[r²SCAN + SOC] CrTiO8S (P1, triclinic): SOC-induced valence-band spin splitting = 2 meV, conduction-band spin splitting Δ_c = 0.00 meV
[r²SCAN + SOC] Ca2ZnWN4 (Pmn21): SOC-induced valence-band spin splitting = 0.00 meV, α (VB spin splitting) = 0.06 eV Å, conduction-band spin splitting Δ_c = 17 meV